Computed values

## Co(CH2CHCH2)(CO)3* dissociation to Co(CH2CHCH)(CO)3* and H* on the Co/Si-terminated CoSi(100) surface with 14.1 preadsorbed Si atoms per nm², 1.56 nm² cell
RPBE//rev-vdW-DF2 results
remark: the surface itself rearranges
apparent activation barrier, referenced to the gas-phase reactant: 1.23 eV

## isolated neutral O–Na atom pair, lowest electronic state found, spin-unrestricted
scalar-relativistic r²SCAN results
number of unpaired electrons (nα − nβ) at r = 0.3 Å: 1
number of unpaired electrons (nα − nβ) at r = 0.35 Å: 1
number of unpaired electrons (nα − nβ) at r = 0.45 Å: 1
number of unpaired electrons (nα − nβ) at r = 0.5 Å: 1
number of unpaired electrons (nα − nβ) at r = 0.6 Å: 1
number of unpaired electrons (nα − nβ) at r = 0.7 Å: 1

## low-density a-InGaZnO4 (ρ = 5.24 g/cm³), H atom (neighbours Zn at 1.73 Å (which has 3 O), In at 1.90 Å (4 O); nearest O at 2.63 and 2.94 Å) at an O vacancy holding one H (charge +1; as H on metal; the missing O was bonded to 1 In, 1 Ga and 1 Zn; nearest metals In at 2.1 Å, Zn at 2.4 Å, Ga at 3.3 Å, In at 3.5 Å and Zn at 3.7 Å)
LAK on r²SCAN geometries results
remark: such values missed their lab check, which had only other elements; a learned potential made the glass; includes a lasting rearrangement of the glass
nuclear quadrupole coupling constant C_Q of ²H: 0.051 MHz
EFG tensor asymmetry: 0.46

## monoclinic hafnium(IV) oxide, technetium dopant on a hafnium site, net spin 2 μB at charge -1 and 1 μB at charge -2
HISS results
remark: this method missed its lab check
(2-/1-) thermodynamic transition level above the valence band edge: 5.55 eV
(2-/1-) thermodynamic transition level below the conduction band edge: 1.03 eV

## diamond cubic Si [Fd-3m], interstitial Ru, charge -1, spin 1/2, about D2d symmetry, nucleus: Si with 4 Si at 2.35 to 2.36 Å, 4.48 Å from the atom with the most spin, mean of 4 alike
DD-PBE0 on HSE06 geometries results
Voronoi spin population of the atom: 0.002 electrons

## α-aluminum(III) oxide [R-3c], silicon dopant on an aluminum site, charge +1, C3 symmetry, atom: the defect's Si, with 6 O as neighbours
DFT-r2SCAN results
on-site IFC along the stiffest principal axis (rest of the lattice fixed): 28.7 eV/Å²
on-site IFC (intermediate axis, other atoms fixed): 28.6 eV/Å²
on-site force constant along the softest direction (all other atoms fixed): 26.3 eV/Å²

## perovskite-type SrTiO3 in which hafnium replaces 1 of the titanium atoms in 4 formula units, (001) film clamped to the lattice of SrVO3, space group P4, pseudocubic axes a ≤ b, single domain at 0 K and fixed strain
DFT-PBEsol results
remark: the same calculation in r2SCAN+rVV10 missed its lab check; for one orientation of the dopants; the cell is polar, so this may be a frozen ferroelectric's response; omits the quantum motion that keeps real SrTiO3 non-polar
orientationally averaged static dielectric constant: 57.6
static k value in the film thickness direction: 41.7
εs along a: 65.6
b-axis static k value: 65.6
static permittivity parallel to the c axis: 41.7

## near-interface H interstitial in Si4O5N2/Si(001), 0.9 Å into the Si from interface 1, bonded to 1 N at charge +1, bonded to 1 Si at charge -1
DFT-HSE06 results
remark: one site in one model; its depth differs with its charge; this method missed its lab check; includes rebonding
mass-weighted structural difference between the equilibrium geometries in charge states +1 and -1: 6.0 amu^½ Å

## bixbyite In2O3 [Ia-3], interstitial N, charge 0, C1 symmetry, local vibrational mode: the highest of 3, mainly a stretch of O-N
HSE06 at r²SCAN's lattice results
remark: its lab check passed, but had no case like this
harmonic vibrational frequency: 1255 cm-1

## C dangling bond back-bonded to three Si atoms near the interface of SiO2 on the polar faces of 4H-SiC (model 4), 0.8 Å into the 4H-SiC from interface 2, the C face, (000-1), of 4H-SiC against SiO2, total charge 0, reaction: C• + H2 → C-H + H
DFT-r2SCAN results
remark: one path at one site in one model; the reactants have a lower arrangement; the same calculation in HSE06 missed its lab check
activation energy of the forward reaction: 0.11 eV

## gaseous Mo(NtBu)H2, name: (tert-butylimido)dihydridomolybdenum
PBE0-D3(BJ)//ωB97X-D3(BJ) results
remark: not checked against measurements
IE_v: 8.21 eV
adiabatic ionization energy: 6.73 eV
E(neutral) − E(anion) with both at the neutral equilibrium geometry: 0.61 eV
EA_ad: 1.04 eV
vertical electron detachment energy of the anion: 1.69 eV

## co-substituted orthorhombic HfO2 (space group Pbcn, No. 60) with 3.12% Nb occupancy of the cation sites and 1.56% N occupancy of the anion sites, stress-free, one quasi-random Hf31NbO63N cell
HSE06 on r²SCAN+rVV10 geometries results
remark: not checked against measurements
HOMO energy relative to the polar Pca2_1 phase, anion-aligned: -0.10 eV
ΔE_CBM vs polar Pca21 phase (anion alignment): 0.17 eV

## the gas-phase dissociative electron attachment e⁻ + MoOCl3 → MoCl3⁻ + O
PBE0-D3(BJ)//ωB97X-D3(BJ) results
remark: not checked against measurements
thermochemical threshold at 0 K: 3.43 eV

## amorphous ternary oxide containing gallium and zinc in a mole ratio of 5 to 1, Zn atom (bonded to 4 O; 3.23 Å from the defect) at interstitial H (charge -1; as H on metal; nearest metals Zn at 1.7 Å, Ga at 1.7 Å, Zn at 3.1 Å, Ga at 3.2 Å and Zn at 3.2 Å)
DFT-r2SCAN results
remark: not checked against measurements; a learned potential made the glass; usually not the lowest form at this charge; includes a lasting rearrangement of the glass; without the cell's charged background, about 0.2 eV higher per unit of positive charge; with the core hole its sign may differ
initial-state contribution to the Zn 1s binding energy shift from the average over Zn atoms in the defect-free film: -0.56 eV
ΔEB(Zn 1s, initial state) with respect to the same site in the defect-free cell: -0.07 eV

## dissociative electron attachment to gas-phase AsOF2 yielding AsF2⁻ + O
CCSD(T)//ωB97X-D3(BJ) results
remark: not checked against measurements
thermochemical threshold at 0 K: 2.25 eV

## clean RuAl(110), surface Al atom (bonded to 6 Ru and 3 Al, and to S of the adsorbate; level with the adsorbate-free surface's top heavy atom) beside reacted COS (split into CO (on Ru) and S (on Al and Ru)), coverage 1.00 per nm²
PBEsol ΔSCF on r²SCAN+rVV10 geometries results
remark: its lab check passed, but had no case like this; its calibration, in a metal, may not carry over; other products may be lower
Al 2p3/2 XPS peak position on a Fermi-referenced binding-energy scale calibrated with one measured line: 72.35 eV